Nb2AsP (space group Imm2), +1.5% uniaxial strain along [001], other dimensions held | DFT (PBEsol) | avg. NN distance rNN: 2.552 angstrom | shortest As–X distance (X in the first shell): 2.597 angstrom | longest As–neighbour distance in the first coordination sphere: 2.619 angstrom
Ni10Ga3Al3 (space group Pm) | DFT (PBE) | E_form: -0.47 eV atom⁻¹
NaLi2CuTiSe4 (space group P-42m) | r2SCAN meta-GGA (remark: doubtful) | directionally averaged hole effective mass (harmonic mean): 1.573 mₑ
HfZrNO (space group No. 160) | LAK (remark: doubtful: it includes the strain energy of another functional's geometry) | E_form: -2.11 eV atom⁻¹